Simulation summary

Mn2N (P63/mmc, hexagonal), at 2 GPa; DFT (LDA); mean density of states in a window of roughly ±0.2 eV centred on EF: 0.825 states/eV per atom
MoPt (Amm2, orthorhombic); PBEsol+SOC; mean density of states in a window of roughly ±0.2 eV centred on EF: 0.716 states/eV per atom